DFT results

r2SCAN+rVV10 predicts that Np3LaNa4Se8 in R-3m has a lanthanum electric field gradient (Vzz) of 3.31 ×10²¹ V/m², an asymmetry parameter of the electric field gradient at La of 0.00, a magnitude of the La quadrupole coupling constant of 16.5 MHz and a frequency of the uppermost La NQR line of 3.53 MHz. r2SCAN+rVV10 predicts that K2NaZn2H5C4O14 in P21/c has a potassium electric field gradient (Vzz) of -1.88 ×10²¹ V/m², an asymmetry parameter of the electric field gradient at K of 0.81, a magnitude of the K quadrupole coupling constant of 2.74 MHz, a frequency of the uppermost K NQR line of 1.51 MHz, a sodium electric field gradient (Vzz) of 1.92 ×10²¹ V/m² and an asymmetry parameter of the electric field gradient at Na of 0.57. r2SCAN+rVV10 gives Bi3Se3S in P21/m a sulfur electric field gradient (Vzz) of 3.87 ×10²¹ V/m², an asymmetry parameter of the electric field gradient at S of 0.42, a magnitude of the S quadrupole coupling constant of 6.49 MHz and a frequency of the uppermost S NQR line of 3.34 MHz. r2SCAN predicts that Cr2SeS2 in Immm has a chromium electric field gradient (Vzz) of -1.01 ×10²¹ V/m², an asymmetry parameter of the electric field gradient at Cr of 0.91, a magnitude of the Cr quadrupole coupling constant of 3.67 MHz, a frequency of the uppermost Cr NQR line of 2.08 MHz, a selenium electric field gradient (Vzz) of -18.5 ×10²¹ V/m² and an asymmetry parameter of the electric field gradient at Se of 0.17. r2SCAN predicts that Ti3PtN in Cmcm has a nitrogen electric field gradient (Vzz) of -0.38 ×10²¹ V/m², an asymmetry parameter of the electric field gradient at N of 0.14, a magnitude of the N quadrupole coupling constant of 0.186 MHz and a frequency of the uppermost N NQR line of 0.146 MHz. r2SCAN predicts that BiGdSrRaO6 in C2/c has a gadolinium electric field gradient (Vzz) of -5.08 ×10²¹ V/m², an asymmetry parameter of the electric field gradient at Gd of 0.42, a magnitude of the Gd quadrupole coupling constant of 156 MHz, a frequency of the uppermost Gd NQR line of 80.3 MHz, a bismuth electric field gradient (Vzz) of -4.56 ×10²¹ V/m² and an asymmetry parameter of the electric field gradient at Bi of 0.05. r2SCAN predicts that SnTaZr in I4/mmm has a zirconium electric field gradient (Vzz) of -6.74 ×10²¹ V/m², an asymmetry parameter of the electric field gradient at Zr of 0.00, a magnitude of the Zr quadrupole coupling constant of 28.7 MHz, a frequency of the uppermost Zr NQR line of 8.61 MHz, a tantalum electric field gradient (Vzz) of -13.2 ×10²¹ V/m² and an asymmetry parameter of the electric field gradient at Ta of 0.07. r2SCAN predicts that AlZn2Sc3 in Cmmm has a zinc electric field gradient (Vzz) of -0.38 ×10²¹ V/m², an asymmetry parameter of the electric field gradient at Zn of 0.69, a magnitude of the Zn quadrupole coupling constant of 1.12 MHz, a frequency of the uppermost Zn NQR line of 0.313 MHz, an aluminum electric field gradient (Vzz) of 0.43 ×10²¹ V/m² and an asymmetry parameter of the electric field gradient at Al of 0.67. r2SCAN predicts that FeSc3La in Pm-3m has a lanthanum electric field gradient (Vzz) of 0.17 ×10²¹ V/m², an asymmetry parameter of the electric field gradient at La of 0.00, a magnitude of the La quadrupole coupling constant of 0.853 MHz, a frequency of the uppermost La NQR line of 0.183 MHz, a scandium electric field gradient (Vzz) of -5.64 ×10²¹ V/m² and an asymmetry parameter of the electric field gradient at Sc of 0.00. r2SCAN+rVV10 predicts that B2Cl4 in Pbca has a boron electric field gradient (Vzz) of 3.36 ×10²¹ V/m², an asymmetry parameter of the electric field gradient at B of 0.71, a magnitude of the B quadrupole coupling constant of 3.30 MHz and a frequency of the uppermost B NQR line of 1.78 MHz. r2SCAN gives Rh2HgS4 in Fd-3m a mercury electric field gradient (Vzz) of 0.00 ×10²¹ V/m², a rhodium electric field gradient (Vzz) of -3.20 ×10²¹ V/m², an asymmetry parameter of the electric field gradient at Rh of 0.00, a sulfur electric field gradient (Vzz) of 2.49 ×10²¹ V/m², an asymmetry parameter of the electric field gradient at S of 0.00 and a magnitude of the S quadrupole coupling constant of 4.17 MHz. r2SCAN gives Sn2Ga3PdCa3 in P-62m a calcium electric field gradient (Vzz) of -0.89 ×10²¹ V/m², an asymmetry parameter of the electric field gradient at Ca of 0.01, a magnitude of the Ca quadrupole coupling constant of 0.881 MHz, a frequency of the uppermost Ca NQR line of 0.189 MHz, a palladium electric field gradient (Vzz) of -2.16 ×10²¹ V/m² and an asymmetry parameter of the electric field gradient at Pd of 0.00. r2SCAN predicts that GaIrMg in I4mm has a magnesium electric field gradient (Vzz) of -0.36 ×10²¹ V/m², an asymmetry parameter of the electric field gradient at Mg of 0.00, a magnitude of the Mg quadrupole coupling constant of 1.74 MHz, a frequency of the uppermost Mg NQR line of 0.523 MHz, a gallium electric field gradient (Vzz) of -1.66 ×10²¹ V/m² and an asymmetry parameter of the electric field gradient at Ga of 0.00. r2SCAN predicts that Ru4MgSc5 in P4/mmm has a magnesium electric field gradient (Vzz) of -0.32 ×10²¹ V/m², an asymmetry parameter of the electric field gradient at Mg of 0.00, a magnitude of the Mg quadrupole coupling constant of 1.56 MHz and a frequency of the uppermost Mg NQR line of 0.467 MHz. r2SCAN+rVV10 predicts that Rb2Cu2SeS in Amm2 has a sulfur electric field gradient (Vzz) of -5.04 ×10²¹ V/m², an asymmetry parameter of the electric field gradient at S of 0.58, a magnitude of the S quadrupole coupling constant of 8.46 MHz and a frequency of the uppermost S NQR line of 4.46 MHz. r2SCAN gives Ni9Ta2Mg in P4/mmm a magnesium electric field gradient (Vzz) of 0.01 ×10²¹ V/m², a tantalum electric field gradient (Vzz) of 1.20 ×10²¹ V/m², an asymmetry parameter of the electric field gradient at Ta of 0.00, a magnitude of the Ta quadrupole coupling constant of 91.9 MHz and a frequency of the uppermost Ta NQR line of 19.7 MHz.